At the DFT-PBE level, ZrTi3N4 (Cmmm) (+0.8% (001) biaxial strain) shows a density of states within about 0.2 eV of the Fermi energy of 0.436 states/eV per atom, an E(ε) − E(0) of 2.148 meV/atom and a half-trace of the in-plane stress tensor (compression negative) of 4.215 GPa. According to HSE06@PBE, InGaSSe (P3m1) (-1.5% (0001) biaxial strain) has a calculated bandgap of 1.71 eV. At the GFN1-xTB (tight binding) level, TiMo2PtS8 (P3m1) (-1% (0001) biaxial strain) (remark: doubtful: it relaxed to a cell whose proportions differ from the given one's by over 8%) shows a calculated bandgap of 0.00 eV. According to DFT (LDA), TiMoN2 (P63/mmc) (+2% biaxial strain in the (0001) plane) has a cell parameter a of 2.874 Å, a cell parameter along the c axis of 10.88 Å, a calculated density of 7.331 g/cm³, a mean distance to the closest neighbouring atom of 2.142 Å, a minimum first-shell coordination distance d_min of Ti of 2.154 Å and a longest Ti–neighbour distance in the first coordination sphere of 2.154 Å. At the DFT-PBEsol level, NaLiH2 (P4/mmm) ((001)-plane biaxial strain: +2%, cell clamped out of plane) shows a mean distance to the closest neighbouring atom of 2.225 Å, a minimum first-shell coordination distance d_min of H of 2.225 Å and a longest H–neighbour distance in the first coordination sphere of 2.277 Å. At the optB88-vdW level, Hf3Zr2N5 (C2/m) (uniaxial strain ∥ [001]: -0.8%) (remark: doubtful: it includes the strain energy of another functional's geometry) shows an E(ε) − E(0) of 1.954 meV/atom. According to DFT-PBEsol, InGa3O6 (Cm) (at 9 GPa) (remark: doubtful) has a direction-averaged hole mass mh (harmonic mean) of 0.869 m0. According to SevenNet-0 (machine-learned potential), CaSrNb2O6 (P4/mmm) (remark: without LO-TO splitting) has a maximum zone-center phonon frequency (no LO-TO splitting) of 659 cm⁻¹. According to HSE06@PBE, Cs3AuTe (P63/mmc) has a calculated minimum vertical band gap of 2.716 eV. At the DFT (r2SCAN) level, La5AgPb3 (P63/mcm) ((10-10)-plane biaxial strain: +2.4%, cell clamped out of plane) shows an E(ε) − E(0) of 11.63 meV/atom and a half-trace of the in-plane stress tensor (compression negative) of 2.318 GPa. Experimentally, AuCu (fcc, Fm-3m) has a Young's modulus of 102.97 GPa (polycrystal). At the EAM (force field) level, L10 AuCu (P4/mmm) shows an isotropic shear modulus μ (Hill approximation) of 33.53 GPa, an aggregate Young's modulus Y (VRH) of 92.23 GPa, an elastic stiffness constant C11 of 193.2 GPa, an elastic stiffness constant C12 of 93.80 GPa, an elastic stiffness constant C13 of 116.1 GPa and an elastic stiffness constant C33 of 118.5 GPa. According to GFN1-xTB (tight binding), In5GaN6 (P31m) has an average volume per atom of 16.5 Å^3/atom.